DFT results

DFT-r2SCAN predicts that AgS (space group Cmcm) has a cell volume per atom of 22 A^3/atom.

r2SCAN+U predicts that Li₄CoMnO₆ (space group C2) has a cell volume per atom of 8 A^3/atom.